DFT results

crystal	system	method	remark	result
TaF5 adsorbed on Si-terminated TaSi2(10-12) precovered with 11.8 Si per nm²	1.53 nm² cell	r²SCAN+rVV10//rev-vdW-DF2	the same calculation in rev-vdW-DF2 missed its lab check on clean surfaces	binding energy to the surface (negative if bound) -0.95 eV; ΔE_ads relative to the clean surface (positive = weaker adsorption) -0.03 eV
adsorbed WF6 on fluorinated monoclinic-phase ZrO2(001) with a bridging F density of 7.5 nm⁻²	coverage 0.93 per nm², intact	rev-vdW-DF2//r²SCAN+rVV10	not checked against measurements	ΔE_ads (negative means binding) -0.86 eV
NH3 adsorbed on ethylbenzene-precovered Ru(10-15) (1.8 PhEt/nm²)	1.69 nm² cell, PhEt: ethylbenzene	r²SCAN+rVV10//rev-vdW-DF2	the same calculation in rev-vdW-DF2 missed its lab check on clean surfaces	binding energy to the surface (negative if bound) -1.03 eV
SiH2Cl2 on PtSi(011) (axes b < a < c), Si termination, precovered with 15.8 Si per nm²	1.58 nm² cell	rev-vdW-DF2	this method missed its lab check on clean surfaces; the search may have missed a lower arrangement of the layer	binding energy to the surface (negative if bound) -0.42 eV; ΔE_ads relative to the clean surface (positive = weaker adsorption) -0.06 eV